DFT results

DFT-r2SCAN predicts that CsNaI<sub>2</sub>O<sub>6</sub> (R3) has a ΔH<sub>f</sub> of -0.96 eV per atom.
r2SCAN+rVV10 gives LaAgCs<sub>2</sub>Cl<sub>6</sub> (Fm-3m) a ΔH<sub>f</sub> of -2.22 eV per atom.
DFT-r2SCAN gives Sn<sub>2</sub>PbY (P4/mmm) a ΔH<sub>f</sub> of -0.38 eV per atom.
DFT-r2SCAN predicts that YbCoC2 (Amm2) has a ΔH<sub>f</sub> of -0.28 eV per atom.
DFT-r2SCAN gives NiZn (I41/amd) a ΔH<sub>f</sub> of -0.16 eV per atom.
DFT-r2SCAN predicts that Al<sub>2</sub>GaNa<sub>3</sub>F<sub>12</sub> (P1) has a ΔH<sub>f</sub> of -3.37 eV per atom.
DFT-r2SCAN predicts that HfCaCs<sub>2</sub>O<sub>4</sub> (P2<sub>1</sub>/m) has a ΔH<sub>f</sub> of -2.77 eV per atom.
DFT-r2SCAN gives CdCaGe<sub>2</sub>N<sub>4</sub> (I-4) a ΔH<sub>f</sub> of -0.44 eV per atom.
r2SCAN+rVV10 predicts that NbTeSe (P3m1) has a ΔH<sub>f</sub> of -0.73 eV per atom.
r2SCAN+rVV10 gives NaTlTeO3 (Iba2) a ΔH<sub>f</sub> of -1.32 eV per atom.
r2SCAN+rVV10 predicts that Ba2NH (R-3m) has a ΔH<sub>f</sub> of -0.72 eV per atom.
r2SCAN+rVV10 predicts that K₂TiO₂F₂ (No. 42) has a ΔH<sub>f</sub> of -3.14 eV per atom.